DFT results

Compound  Symmetry  Functional  Result
tetragonal ScLaAs  P4/nmm, No. 129  r2SCAN+rVV10  electric field gradient Vzz at La -1.49 ×10²¹ V/m²; EFG asymmetry (La) 0.00; magnitude of CQ(La) 7.42 MHz; highest ν_NQR(La) 1.59 MHz; electric field gradient Vzz at Sc -0.95 ×10²¹ V/m²; EFG asymmetry (Sc) 0.00
monoclinic SnSr2Se3  C2/c, No. 15  r2SCAN+rVV10  electric field gradient Vzz at Sr -0.96 ×10²¹ V/m²; EFG asymmetry (Sr) 0.57; magnitude of CQ(Sr) 7.10 MHz; highest ν_NQR(Sr) 1.15 MHz; electric field gradient Vzz at Sn -9.52 ×10²¹ V/m²; EFG asymmetry (Sn) 0.05
RbAgBe2F6  C2/c  DFT-r2SCAN  electric field gradient Vzz at Rb 0.42 ×10²¹ V/m²; EFG asymmetry (Rb) 0.19; magnitude of CQ(Rb) 1.34 MHz; highest ν_NQR(Rb) 0.675 MHz; electric field gradient Vzz at Ag 6.82 ×10²¹ V/m²; EFG asymmetry (Ag) 0.15
InGaAl2O6  C2/c  DFT-r2SCAN  electric field gradient Vzz at In 11.6 ×10²¹ V/m²; EFG asymmetry (In) 0.59; magnitude of CQ(In) 216 MHz; highest ν_NQR(In) 34.9 MHz; electric field gradient Vzz at Ga -10.4 ×10²¹ V/m²; EFG asymmetry (Ga) 0.04